Simulation summary

barium zirconium tin oxide Ba₂ZrSnO₆ (space group P4/mmm)
functional: vdW-DF3-opt2
direction-averaged hole mass m_h (harmonic mean): 1.356 m0

RbLiH₂Cl₄ (space group I422)
functional: PBEsol+D3(BJ)
direction-averaged hole mass m_h (harmonic mean): 1.186 m0

lead bismuth selenide Pb₃Bi₂Se₆ (space group R3̄m)
functional: r2SCAN+rVV10
direction-averaged hole mass m_h (harmonic mean): 0.325 m0

barium strontium vanadium oxide BaSr₂V₂O₈ (space group R3m)
functional: revTPSS
remark: doubtful
direction-averaged hole mass m_h (harmonic mean): 2.243 m0

Bi₄SSeTe₄ (space group Cm)
functional: rVV10
direction-averaged hole mass m_h (harmonic mean): 0.165 m0
shear modulus (VRH average): 20.03 GPa
Hill Young's modulus E_H: 50.69 GPa
maximum zone-centre vibrational frequency of the computational cell: 184.3 cm^-1
VRH Poisson's ratio: 0.265

barium tin oxide BaSn₃O₄ (space group P6̄2c)
functional: PBEsol+D3(BJ)
direction-averaged hole mass m_h (harmonic mean): 0.798 m0

AgPSnS4 (space group Imma)
functional: r²SCAN
remark: doubtful: the gap is so narrow that the bands may be inverted
direction-averaged hole mass m_h (harmonic mean): 0.863 m0

Y₃BiSe₄F₄ (space group P3m1)
functional: r2SCAN+D3(BJ)
direction-averaged hole mass m_h (harmonic mean): 0.670 m0
maximum zone-centre vibrational frequency of the computational cell: 370.6 cm^-1
ΔH_mix relative to BiSeF (P3m1) and YSeF (P3m1): -6.877 meV per atom

Be₂SSe (space group I4̄2d)
functional: PBEsol+D3
direction-averaged hole mass m_h (harmonic mean): 0.558 m0

scandium indium aluminum nitride ScInAlN₃ (space group P3̄m1)
functional: LDA
direction-averaged hole mass m_h (harmonic mean): 0.625 m0

BAl₃P₃As (space group P3m1)
functional: r²SCAN
direction-averaged hole mass m_h (harmonic mean): 0.351 m0

CaCdAsH (space group P6₃mc)
functional: r²SCAN
direction-averaged hole mass m_h (harmonic mean): 0.498 m0

CsRb₃Sr₂Ca₂As₄ (space group Fmm2)
functional: PBEsol
direction-averaged hole mass m_h (harmonic mean): 0.830 m0
shear modulus (VRH average): 9.29 GPa
Hill Young's modulus E_H: 24.24 GPa
maximum zone-centre vibrational frequency of the computational cell: 203.6 cm^-1
ΔH_mix relative to Rb₂SrCaAs₂ (P4̄m2) and Cs₂SrCaAs₂ (P4̄m2): 1.156 meV per atom
VRH Poisson's ratio: 0.305

sodium aluminum lead oxide NaAlPb₂O₆ (space group R3)
functional: TASK
remark: doubtful
direction-averaged hole mass m_h (harmonic mean): 3.650 m0

Li2TlPBr6 (space group R-3)
functional: PBEsol
direction-averaged hole mass m_h (harmonic mean): 0.465 m0
shear modulus (VRH average): 9.22 GPa
Hill Young's modulus E_H: 23.28 GPa
elastic stiffness c11: 36.33 GPa
elastic stiffness c12: 10.83 GPa

cesium bismuth sulfide CsBiS₂ (space group R3m)
functional: r²SCAN
direction-averaged hole mass m_h (harmonic mean): 1.634 m0